* C [Fd-3m], complex formed by a substitutional S impurity and a substitutional N impurity, charge +2, spin 1/2, about C3v symmetry, nucleus: C with 4 C at 1.52 to 1.55 Å, 4.26 Å from the atom with the most spin, mean of 3 alike: PBEsol on HSE06 geometries isotropic ¹³C hyperfine coupling a 15.1 MHz, axial ¹³C hyperfine coupling b (A∥ = a + 2b) 2.22 MHz, net spin on the atom (in its Voronoi cell) 0.020 electrons
* 4H-SiC, complex formed by a substitutional vanadium impurity at the Si site and a substitutional Sc impurity at the Si site, 4H polytype, charge +1, spin 1/2, on the quasi-cubic site of Si and the quasi-cubic site of Si, about C1 symmetry, nucleus: C with 4 Si at 1.88 to 1.90 Å, 2.81 Å from the atom with the most spin, the higher in isotropic coupling's size of 2 such: DD-PBE0 on HSE06 geometries isotropic ¹³C hyperfine coupling a 12.9 MHz, axial ¹³C hyperfine coupling b (A∥ = a + 2b) 8.64 MHz, net spin on the atom (in its Voronoi cell) 0.077 electrons